Calculated properties

HSE06 gives oxygen vacancy (V_O) in amorphous indium zinc oxide with In:Zn = 1:5 (S1 (150-atom structural model)) (remark: a learned potential made the glass; not checked against measurements; corrected for the glass's own relaxation) an Em (long-range, from the deepest site), q = +2 of 1.15 eV.
r2SCAN gives oxygen vacancy, low-density amorphous InGaZnO4, 5.24 g/cc (S4 (168-atom structural model)) (remark: a learned potential made the glass; not checked against measurements) an Em (long-range, from the deepest site), q = +2 of 1.61 eV.
HSE06 (relaxed in HSE06) gives interstitial H in amorphous In-Ga-Zn oxide (In:Ga:Zn = 10:1:1) (177-atom sample no. 4) (remark: a learned potential made the glass; the activation energy is too high, to judge by measurements) an Em (long-range, from the deepest site), q = +1 of 1.49 eV.
HSE06 predicts that oxygen vacancy (V_O) in amorphous indium gallium oxide with In:Ga = 1:2 (S3 (180-atom structural model)) (remark: a learned potential made the glass; not checked against measurements) has an Em (long-range, from the deepest site), q = +2 of 1.15 eV.
HSE06 gives oxygen vacancy (V_O) in amorphous indium gallium oxide with In:Ga = 2:1 (S1 (180-atom structural model)) (remark: a learned potential made the glass; not checked against measurements) an Em (long-range, from the deepest site), q = +2 of 1.23 eV.
HSE06 (relaxed in HSE06) predicts that interstitial H in amorphous Ga-Zn oxide (Ga:Zn = 5:1) (174-atom sample no. 2) (remark: a learned potential made the glass; the activation energy is too high, to judge by measurements) has an Em (long-range, from the deepest site), q = +1 of 0.94 eV.
HISS gives oxygen vacancy (V_O) in amorphous gallium zinc oxide with Ga:Zn = 1:2 (S2 (156-atom structural model)) (remark: a learned potential made the glass; not checked against measurements; corrected for the glass's own relaxation) an Em (long-range, from the deepest site), q = +2 of 1.99 eV.
r2SCAN predicts that interstitial H in amorphous In-Ga-Zn-O with an In:Ga:Zn atomic ratio of 3:1:2 (S7 (168-atom structural model)) (remark: a learned potential made the glass; the activation energy is too high, to judge by measurements) has an Em (long-range, from the deepest site), q = +1 of 1.44 eV.
HSE06 predicts that interstitial H in amorphous In-Ga-Zn oxide (In:Ga:Zn = 2:1:2) (161-atom sample no. 3) (remark: a learned potential made the glass; the activation energy is too high, to judge by measurements) has an Em (long-range, from the deepest site), q = +1 of 1.15 eV.
HSE06 predicts that an O vacancy in amorphous In-Zn oxide (In:Zn = 1:1) (mean over samples) (remark: a learned potential made the glass; not checked against measurements) has an Em (long-range, from the deepest site), q = +2 of 1.27 eV.
HSE06 gives missing oxygen atom in amorphous In-Ga-Zn oxide with In, Ga and Zn in the atomic ratio 4:1:1 (sample-averaged value) (remark: a learned potential made the glass; not checked against measurements) an Em (long-range, from the deepest site), q = +2 of 1.39 eV.
HISS predicts that missing oxygen atom in amorphous In-Ga-Zn oxide with In, Ga and Zn in the atomic ratio 2:1:1 (S4 (171-atom structural model)) (remark: a learned potential made the glass; not checked against measurements; the highest saddle's energy is only estimated; corrected for the glass's own relaxation) has an Em (long-range, from the deepest site), q = +2 of 1.16 eV.
HISS predicts that an O vacancy in amorphous In-Zn oxide (In:Zn = 2:1) (168-atom sample no. 2) (remark: a learned potential made the glass; not checked against measurements; the highest saddle's energy is only estimated) has an Em (long-range, from the deepest site), q = +2 of 1.36 eV.
HSE06 predicts that missing oxygen atom in amorphous In-Ga-Zn oxide with In, Ga and Zn in the atomic ratio 1:4:1 (S5 (174-atom structural model)) (remark: a learned potential made the glass; not checked against measurements) has an Em (long-range, from the deepest site), q = +2 of 1.59 eV.
r2SCAN gives oxygen vacancy (V_O) in amorphous gallium zinc oxide with Ga:Zn = 1:1 (S6 (162-atom structural model)) (remark: a learned potential made the glass; not checked against measurements) an Em (long-range, from the deepest site), q = +2 of 1.57 eV.
DD-PBE0 gives interstitial H in amorphous In-Ga-Zn-O with an In:Ga:Zn atomic ratio of 2:2:1 (S2 (168-atom structural model)) (remark: a learned potential made the glass; the activation energy is too high, to judge by measurements) an Em (long-range, from the deepest site), q = +1 of 1.63 eV.